DFT results

NO(ads) on Cu(111) (0.9 nm² of surface per periodic cell) was studied in RPBE//rev-vdW-DF2, where its integral adsorption energy per adsorbate at 14.4 nm⁻² (negative if bound) equals -0.33 eV and its integral adsorption energy per adsorbate at 17.7 nm⁻² (negative if bound) equals -0.10 eV. VO⁺ formation from gas-phase VOBr (e⁻ + VOBr → VO⁺ + Br + 2e⁻) was studied in PBE0-D3(BJ)//ωB97X-D3(BJ) (remark: not checked against measurements), where its reaction threshold energy from thermochemistry at 0 K equals 11.16 eV. Within rev-vdW-DF2 on r2SCAN+rVV10 geometries, the reaction Si-O + H2 → Si-H + H-O of one molecule with one Si-O bond in PSG with a cation fraction P/(P + Si) of 1/9 (model Si32P4O74) (scission of a representative 1.62 Å bond, with 4 O around the attacked silicon and 2 Si subtending 148° at the leaving oxygen) (remark: not checked against measurements; the glass is a bond-switching model) is found to have an insertion energy of the intact molecule from the gas phase to a site beside the bond in the empty glass of 0.12 eV. Within scalar-relativistic CCSD(T), the isolated neutral Mn–Cd diatomic system (lowest-energy state found, with respect to the isolated atoms) (remark: not checked against measurements) is found to have an interaction energy at a separation of 0.7 Å of 584.1 eV, an interaction energy at a separation of 0.8 Å of 348.0 eV, an interaction energy at a separation of 0.9 Å of 218.7 eV, an interaction energy at a separation of 1 Å of 142.8 eV, an interaction energy at a separation of 1.1 Å of 96.02 eV and an interaction energy at a separation of 1.3 Å of 44.68 eV. D022 Al3V (r2SCAN lattice parameters and atomic positions) was studied in PBEsol + Boltzmann transport with a constant mean free path (remark: not checked against measurements), where its relative resistivity change in a transverse magnetic field (orbital effect, averaged over three axes, B times mean free path of 100 T nm) equals 2.5 %, its relative resistivity change in a transverse magnetic field (orbital effect, averaged over three axes, B times mean free path of 1000 T nm) equals 80 %, its relative resistivity change from orbital motion in a longitudinal magnetic field, averaged over three axes at Bℓ = 100 T nm equals 0.63 % and its relative resistivity change from orbital motion in a longitudinal magnetic field, averaged over three axes at Bℓ = 1000 T nm equals 9.3 %. gaseous P(vinyl)⁻ (doublet, rearranged, anion of: vinylphosphorus) was studied in ωB97X-D3(BJ), where its zero point energy (ZPE) equals 1.104 eV, its harmonic frequency of the softest vibrational mode equals 334 cm^-1 and its maximum harmonic wavenumber ν̃_max equals 3192 cm^-1. Within r2SCAN+rVV10, an Al_Hf + V_O complex at the (010)-plane 180° domain wall in Pca2₁ orthorhombic Hf0.5Zr0.5O2 (unchanged tetragonal pattern, no offset of the polar layers, alternating (001) cation layers, defect complex of charge +1 at (0, 0, 0) and (0.25, -0.25, -0.25) in the nonpolar parent's unit cell, 3-coordinated O site, one complex per 53 Å² of domain wall) (remark: not checked against measurements; the wall slides freely from some places; the wall is held partway through a step, so it depends on the defects' spacing; uncorrected for its images' field, which can attract the wall) is found to have a binding energy between defect and domain wall, Eb > 0 for attraction of 0.279 eV. A Si atom (bonded to 1 H at 1.55 Å, 1 O at 1.68 Å and 3 Si at 2.36 to 2.58 Å; bonded to the added H; 0.6 Å into the Si0.75Ge0.25 from the interface) at interstitial H (charge -1; 0.2 Å into the amorphous SiO2 from the interface) in a stack of SiO2 on Si0.75Ge0.25(001) strained to Si was studied in r2SCAN ΔSCF on HSE06 geometries (remark: atoms' shifts narrowly missed their lab check; one small model of the interface; the alloy is an ordered stand-in; the frozen core made Si's shifts 12% too large in test molecules), where its ΔBE (Si 2p, same atom, with defect minus without) equals -0.73 eV. The etch step (*Si)3SiH + H2O2(g) → (*Si)2SiH(OH) + *Si(OH) (H2O2 breaking the Si-Si back bond) on Si(111), with one H on each top Si atom (1.15 nm² cell) was studied in rev-vdW-DF2//r2SCAN+rVV10 (remark: not checked against measurements), where its reactant adsorption energy before reaction (negative means binding) equals -0.17 eV and its reaction energy relative to the separated reactants equals -3.22 eV. Within r2SCAN+rVV10, the reaction [C2H3O2]* + AlMe2(OiPr) → Me* + [C2H3O2]AlMe(OiPr) (AlMe2(OiPr) = isopropoxodimethylaluminium) at a full inhibitor layer of acetic acid (bound by AcOH + OH* → C2H3O2* + H2O; 3.4 per nm²) on a-SiO2 slab with 4.1 surface OH per nm² (cell footprint 1.45 nm²) (remark: an unconfirmed saddle; one patch of a glass that a learned potential made; the slab has a lower form) is found to have a reacting Al-O distance at the transition state of 2.96 Å, a reacting C-Si distance at the transition state of 2.55 Å, a reacting Al-C distance at the transition state of 2.00 Å and a reacting O-Si distance at the transition state of 1.74 Å. the CH2NC(CH3)NCH2* → CH2NC(CH3)NCH* + H* step on the Ni-terminated δ-Ni2Si(100) slab (axes b < a < c) was studied in rev-vdW-DF2, where its C–H distance in the transition state, breaking bond equals 1.82 Å, its rigid-slab imaginary frequency at the first-order saddle point, given as a positive number equals 520 cm^-1, its net Bader charge of the adsorbate at the transition state equals -0.98 e and its zero-point energy contribution to the forward activation barrier equals -0.16 eV. CH3C(CH)O(ads) on Ru(10-15) was studied in rev-vdW-DF2 (remark: this method missed its lab check), where its energy of formation from CH4(g), H2O(g) and H2(g) equals 1.84 eV. Within ωB97M-V/C-PCM//B3LYP-D4, the aqueous cleavage of the Si-O bond of Si(OH)2-O in the ring Si(OH)2O(Si(OH)2O)3 (a cluster model of SiO2) by HF with H3O⁺ (3 further explicit waters, etchant at 1 mol/L, its parts already together, associative path) (remark: this method missed its lab check; the change with temperature is unreliable) is found to have a log10 of the pseudo-first-order Eyring rate constant per bond in s⁻¹ at 80 °C and 1 mol/L preassociated etchant of 3.3. An O atom (bonded to 1 In, 2 Ga and 1 Zn; 3.52 Å from the defect) at interstitial H (charge +1; as a hydroxyl; nearest metals Ga at 2.4 Å, Zn at 2.6 Å, In at 2.7 Å, Ga at 2.8 Å and In at 2.9 Å) in amorphous In-Ga-Zn oxide (In:Ga:Zn = 2:2:1) was studied in DFT (r2SCAN) (remark: not checked against measurements; a learned potential made the glass; without the cell's charged background, about 0.2 eV higher per unit of positive charge; with the core hole its sign may differ), where its O 1s XPS binding energy shift (initial-state approximation) referenced to the mean of all O sites in the defect-free film equals 0.24 eV and its defect-induced initial-state shift in the O 1s binding energy of the same atom equals -0.05 eV. Within PBE0-D3(BJ), the gas-phase reaction Ti(OtBu)4 + H2O → Ti(OH)(OtBu)3 + tBuOH (remark: not checked against measurements) is found to have a reaction enthalpy at 298 K of 19.4 kJ/mol and an entropy change of the reaction at 298 K and 1 bar of 40 J/(mol K). A surface Zn atom (bonded to 3 O, and to O of the adsorbate; 1.4 Å below the adsorbate-free surface's top heavy atom) beside the adsorbed product of the step O-InMe2* + H2O → O-InMe(OH)* + CH4 (earlier: InMe3 binds at O-H and loses Me as CH4) on (0001) face of wurtzite-structure ZnO after hydroxylation, carrying 5.6 OH bridges per nm² (adsorbed at a surface density of 0.92 × 10¹⁴ per cm²) was studied in PBEsol ΔSCF on r2SCAN+rVV10 geometries (remark: its lab check passed, but had no case like this; the slab has an unscreened polarization field; the slab's own field lowers the top's lines by roughly 0.2 eV against the substrate's; the product may have lower forms), where its ΔEB(Zn 2p3/2) relative to the substrate line equals -0.11 eV. Within ωB97M-V//ωB97X-D3(BJ), the unimolecular decomposition of HfCl2(g) to HfCl(g) and Cl(g) (remark: not checked against measurements) is found to have a bond dissociation energy (BDE) at 0 K of 5.26 eV. A surface In atom (bonded to 3 P, and to O of the adsorbate; 0.5 Å below the adsorbate-free surface's top heavy atom) beside intact adsorbed EtOH on bare InP(110) (coverage 0.68 per nm²) was studied in HSE06 ΔSCF on r2SCAN+rVV10 geometries (remark: its lab check passed, but had no case like this; its calibration, in a metal, may not carry over), where its binding energy Eb of the indium 3d5/2 level with respect to the vacuum level of the surface without adsorbates (calibrated to one measured line) equals 449.29 eV. Within DFT (r2SCAN), Co diffusion via vacancies in Al3Ti (I4/mmm, tetragonal) (occupying the Al lattice site, associated with a missing Al atom) (remark: this method missed its lab check) is found to have an Ea for diffusion at constant cv of 1.01 eV. Within DFT-PBEsol, SrSnO3 crystallized in a perovskite lattice ((110) film, biaxial ε∥ = -2%, SG Pnma, pc axes a ≤ b, monodomain, 0 K, const. strain) (remark: not checked against measurements) is found to have an orientationally averaged static dielectric constant of 15.1, a static relative permittivity along the film normal of 16.4, a static dielectric constant ε0 in the a direction of 15.4, a b-axis static k value of 15.4 and a static dielectric tensor component εcc of 14.7. Within ωB97M-V//r2SCAN+rVV10, the reaction Ni(PEt3)* + 2 Cl* → NiCl2(PEt3)(g) at the added Ni atom (originally bonded to 4 Cl) on NiCl2 (10-14) with one NiCl2 unit added (simulation cell with a 1.44 nm² cross-section parallel to the surface) (remark: not checked against measurements; a structure isn't fully relaxed; another spin state is close in energy) is found to have a desorption energy (E_des) of the etch product of 2.47 eV. A Zn atom (neighbours O at 1.93, 1.99, 2.02 and 2.10 Å; H at 1.90 Å; nearest metal Zn at 2.89 Å; 1.9 Å from the defect) at interstitial H (charge 0; as H on metal; nearest metals Zn at 1.7 Å, Zn at 1.9 Å, In at 2.7 Å, Ga at 3.1 Å and In at 3.3 Å) in a-InGaZnO (In:Ga:Zn = 3:1:2) was studied in HSE06 on r2SCAN geometries (remark: a learned potential made the glass; the structure isn't a minimum in HSE06; this form is never the stable one in HSE06), where its local s spin magnetization inside the PAW sphere equals -0.009 electrons, its on-site p spin magnetisation within the PAW radius equals 0.001 electrons and its atomic d spin population ρd within the PAW radius equals 0.033 electrons. La on Hf's site next to interstitial H in monoclinic HfO2 (P21/c) (net spin 2 μB at charge +2 and 1 μB at charge +1) was studied in DD-r2SCAN (remark: the same atoms are lower as another defect; the host also self-traps holes; such values missed their lab check), where its vertical optical ionization energy, hole to the valence band, initial charge state +2 equals 2.15 eV. Within HSE06 (partly with r2SCAN force constants) + T-matrix and Boltzmann transport, an interstitial F atom (F_i) in AsGa (N_defect = 1e20 cm^-3, charge state -1, free-carrier scattering omitted) (remark: the same calculation in r2SCAN missed its lab check on dopants that give free carriers; the defect's scattering is probably a little low) is found to have a reduction in lattice thermal conductivity at 300 K of 44 % and an extra thermal resistivity at T = 300 K of 17 m K/kW. a TiO2/ZrO2 superlattice (anatase structure, (100) orientation) (1 and 1 cation planes in turn, stress-free, space group P21/m, the ideal anatase cell's axes) was studied in r2SCAN+rVV10 (remark: not checked against measurements; from finite fields, so perhaps 2-3% low), where its clamped-ion permittivity ε∞,a equals 4.84, its high-frequency dielectric constant along b equals 4.97 and its ε∞ along c equals 4.68. A Zn atom (bonded to 4 O; 2.93 Å from the defect) at interstitial H (charge +1; as a hydroxyl; nearest metals Zn at 2.3 Å, Zn at 2.3 Å, Zn at 2.7 Å, Zn at 2.7 Å and Ga at 2.8 Å) in amorphous In-Ga-Zn oxide (In:Ga:Zn = 2:1:3) was studied in HSE06 on r2SCAN geometries (remark: such values missed their lab check; a learned potential made the glass), where its zinc-67 quadrupolar coupling C_Q equals -24.2 MHz. Within DLPNO-CCSD(T)/CBS//B3LYP-D4 plus ωB97M-V/SMD solvation with no outer waters, [WO2F4]²⁻(aq) + HF(aq) ⇌ [WOF5(OH)]²⁻(aq) (remark: not checked against measurements, and ωB97M-V/SMD's mean absolute error on binding constants is 8.1 log units) is found to have a log10 equilibrium constant (25 °C) of -9.7. the gas-phase dissociative electron attachment e⁻ + Hf(OiPr)2 → Hf(OiPr) + OiPr⁻ was studied in r2SCAN-D4//ωB97X-D3(BJ) (remark: not checked against measurements), where its reaction threshold energy from thermochemistry at 0 K equals 3.26 eV. oxygen vacancy near the a-HfO2/a-InGa3Zn2O8 interface (5.5 Å into the amorphous HfO2 from interface 2, total charge +1, reaction: H in the O vacancy → the vacancy + H on a nearby anion) was studied in r2SCAN + harmonic transition-state theory (remark: one path at one site in one model; only H's modes are counted, with one too many at the saddle; no tunnelling; not checked against measurements), where its factor by which the forward reaction is faster with hydrogen than with deuterium at 125 °C equals 1.4, its factor by which the forward reaction is faster with hydrogen than with deuterium at 400 °C equals 1.1, its KIE (kH/kD) of the reverse reaction at 125 °C equals 2.8 and its KIE (kH/kD) of the reverse reaction at 400 °C equals 1.7. The reaction Mo(CO)6 → MoC6O6(NH2)* (in which the surface's Si-N bond parts, with what it took from the surface in brackets) at a full inhibitor layer of butanoic acid (bound by nPrCOOH + NH2* → C4H7O2* + NH3; 4.3 per nm²), less one molecule per cell, on amorphous Si3N4 with surface densities of 4.3 NH2 and 4.3 NH per nm² (at a gas pressure of 10 Pa, in a 1.16 nm² simulation cell) was studied in transition-state theory on ωB97M-V//r2SCAN+rVV10 (remark: not checked against measurements; its edge-sharing tetrahedra may be unusually reactive; one patch of a glass that a learned potential made; the slab has a lower form; with estimated vibrations), where its log10 of the first-order rate constant for reaction of the adsorbed species, in s⁻¹, at 250 °C equals -6.3. Within a collision-limit estimate on CCSD(T)//PBE0-D3(BJ), the gas-phase reaction LaCl2(OtBu) → LaCl2 + OtBu (remark: not checked against measurements) is found to have an upper-bound log10 k(p→∞) at 200 °C, with k in s⁻¹ of -36.7, an upper-bound log10 k(p→∞) at 300 °C, with k in s⁻¹ of -27.0 and an upper-bound log10 k(p→∞) at 400 °C, with k in s⁻¹ of -20.1. TiF4 on the bare p(2×2)-reconstructed Ge(100) surface with buckled dimers (non-dissociative adsorption, θ = 0.78 nm⁻²) was studied in HSE06-D3//r2SCAN+rVV10 (remark: the same calculation in r2SCAN+rVV10 missed its lab check), where its E_ads (negative for stable adsorption) equals -0.57 eV.